Simulation summary

Formula; Case; Functional; Remark; Pair potential V(r) at r = 1.4 Å [eV]; Pair potential V(r) at r = 1.5 Å [eV]; Pair potential V(r) at r = 1.6 Å [eV]; Pair potential V(r) at r = 1.8 Å [eV]
two-atom system of uncharged Be and Cu in free space; lowest electronic state found, relative to the separated-atom limit; scalar-relativistic MP2; not checked against measurements; 2.038; 0.629; -0.302; -1.221